DFT results

When GaAlAsSb (R3m) is calculated with PBEsol, the harmonic mean of the directional hole effective masses is 0.110 m₀, the Hill-averaged shear modulus GH is 34.84 GPa, the Young's modulus (Voigt–Reuss–Hill average) is 87.79 GPa, the second-order elastic constant C11 is 114.4 GPa and the second-order elastic constant C12 is 37.86 GPa.
We ran PBE on Cu2InGaO4 (P-3m1) (remark: doubtful) and found that its average electronic part of the relative permittivity is 5.638 and its polarization-averaged long-wavelength refractive index is 2.374.